SnCaSiO5 in C2/c
functional: DFT (r2SCAN)
E_f: -2.75 eV per atom

Cs2S2O3·H2O in C2/m
functional: r²SCAN+rVV10
crystal density: 3.72 g/cm³
formation energy ΔE_cp relative to the most competing phases: 25 meV per atom
cohesive energy per atom: 3.92 eV per atom

Sn5Au4Cs(0001) in P-6m2
functional: DFT (PBE)
surface formation energy: 0.25 J/m²

GaAcGe in I41md, temperature: 300
functional: PET-OMat, anharmonic (SCPH), on a structure that the potential relaxed and DFT didn't
static frequency of the softest supercell mode at 300 K from SCPH with an MLIP: 7 1/cm
static ω of the softest cell-doubling phonon (T = 300 K, SCPH, ML potential): 7 1/cm
degree of anharmonicity at 300 K with zero-point vibrations included (SCPH, ML potential): 0.29
vibrational free energy at 300 K from SCPH with a machine-learned potential: -60.2 meV per atom
dynamical stabilization temperature (SCPH, machine-learned potential): 270 K

AgBaAs in P4/nmm
functional: DFT (r2SCAN)
crystal density: 6.45 g/cm³
formation energy ΔE_cp relative to the most competing phases: 125 meV per atom
cohesive energy per atom: 3.41 eV per atom

Si8P5S2 in C2/m
functional: DFT (r2SCAN)
average volume per atom: 27.9 Å³/atom

WSe2, doped with 10^20 cm⁻³ Nb, grown at 1100 °C with anion share 0.3
functional: VASP (PBEsol)
remark: an upper limit
log₁₀ of the concentration of compensating charges in cm⁻³: 12

Ta5As4 in I4/m
functional: DFT (r2SCAN)
crystal density: 12.00 g/cm³
formation energy ΔE_cp relative to the most competing phases: -13 meV per atom
cohesive energy per atom: 6.29 eV per atom
Fermi-level density of states: 0.29 per eV per atom

Zn knocked out of GaSb
functional: VASP (LDA)
activation energy E_a for return to the lattice site: 0.0638 eV
ΔV_rel of the defect pair: -9.59 Å³

Ir3ThSi2(10-11) in P6/mmm
functional: r²SCAN+rVV10
surface formation energy: 2.09 J/m²

TiN on 2.1 nm HfO2 and 0.5 nm SiO2, oxygen plane with 2 N and 1 vacant, contact plane with 4 Hf
functional: VASP (PBE)
threshold gate voltage: -0.196 V
log10 of the gate leakage current density: -1.90 A/cm²
channel charge density: 16.5 10¹²/cm²
effective workfunction: 4.00 eV

orthorhombic GeS
functional: rev-vdW-DF2
E_f: -0.34 eV per atom
experiment: formation enthalpy = -69 kJ/mol (298 K)

Si: silicon with 1 C, 2 O and 1 H added, and 1 Si removed, structure 75df8a
functional: our DFT code (PBEsol)
energy change from the start: 0.54 eV

Fe2ZrCP(112) in Cmcm
functional: RPBE
ΔE_H (RPBE): -0.77 eV

NiKAs in Pnma
functional: a learned potential, on a structure that the potential relaxed and DFT didn't
MLIP-relaxed volume (no DFT relaxation): 24.71 Å³/atom
E_f (MLIP energy and geometry, not DFT-relaxed): -0.389 eV per atom
ML-potential decomposition energy (negative if stable, structure relaxed by the potential and not by DFT): 35 meV per atom

PdLaGe in Pmmn
functional: DFT (r2SCAN)
average volume per atom: 21.9 Å³/atom